The Ru<sub>Al</sub> defect in α-Al<sub>2</sub>O<sub>3</sub> (charge -2, spin 1/2, about C1 symmetry, nucleus: O with 3 Al at 1.77 to 1.90 Å and 1 Ru at 2.10 Å, 2.1 Å from the atom with the most spin) was studied in DD-PBE0 on HSE06 geometries (remark: this charge is never the stable one), where its ¹⁷O hyperfine coupling (A<sub>xx</sub> + A<sub>yy</sub> + A<sub>zz</sub>)/3 equals -4.47 MHz, its A<sub>dip</sub>(¹⁷O) (A∥ = A<sub>iso</sub> + 2A_dip) equals -1.23 MHz, its oxygen-17 quadrupole coupling constant (QCC) equals 2.27 MHz and its spin density integrated over the atom's Voronoi cell equals 0.005 electrons.
Ti on Zr's site next to interstitial O in monoclinic ZrO2 (space group P21/c) (charge +1, spin 1/2, about C1 symmetry, nucleus: O with 2 Zr at 2.06 to 2.08 Å and 1 Ti at 2.10 Å, 3.2 Å from the atom with the most spin) was studied in PBEsol on HSE06 geometries, where its ¹⁷O hyperfine coupling (A<sub>xx</sub> + A<sub>yy</sub> + A<sub>zz</sub>)/3 equals -3.96 MHz, its A<sub>dip</sub>(¹⁷O) (A∥ = A<sub>iso</sub> + 2A_dip) equals -3.68 MHz and its spin density integrated over the atom's Voronoi cell equals 0.022 electrons.